{"compound": "H3O⁺-promoted hydrolysis of the Ge–O bond of the SiGe oxide model cluster Ge(OH)F2-OSiH3 in water", "system": "explicit solvation by 3 further H2O, 1 mol dm⁻³ etchant, by an associative mechanism", "method": "ωB97M-V/C-PCM//B3LYP-D4", "remark": "this method missed its lab check; probably too high, as the hydronium must stay beside the bond", "Gibbs energy barrier at 25 °C (largest rise from the reactants or any minimum reached first) [kJ/mol]": 65.0, "log10 of the Eyring rate per bond in s⁻¹ (25 °C, 1 mol/L of etchant)": 1.4}
{"compound": "GeF3-NH2 + H3PO4 reaction in water (Ge–N cleavage, cluster model of an oxidized Ge nitride surface)", "system": "explicit solvation by 3 further H2O, 1 mol dm⁻³ etchant, by an associative mechanism", "method": "ωB97M-V/SMD//B3LYP-D4", "remark": "this method missed its lab check", "Gibbs energy barrier at 25 °C (largest rise from the reactants or any minimum reached first) [kJ/mol]": 90.8, "log10 of the Eyring rate per bond in s⁻¹ (25 °C, 1 mol/L of etchant)": -3.1}